Zn4Cd2S3Se3 [P3m1], neutral interstitial Zn, 48-atom host supercell / DSH / theoretical gap between filled and empty levels 0.000 eV